1. monoclinic Bi1 Ge2 S2 Sb1 Te3 (Cm): r²SCAN+rVV10 (remark: doubtful: it includes the strain energy of another functional's geometry) mixing energy relative to Ge2Bi2S2Te3 and Ge2Sb2S2Te3 in the R3m structure -1.021 meV per atom